DFT results

With r2SCAN+rVV10, we obtain for Pb-doped m-HfO₂ (P21/c), 3.12 cat% Pb, with 1.56% compensating O vacancies (0 GPa, Hf₃₁PbO₆₃ quasirandom supercell, single configuration) an effective coordination number of lead of 5.3, an average bond distance of Pb to its bonded neighbors of 2.389 angstrom, an effective coordination number of hafnium of 6.7, an average bond distance of Hf to its bonded neighbors of 2.124 angstrom, an effective coordination number of oxygen of 3.4 and an average bond distance of O to its bonded neighbors of 2.127 angstrom.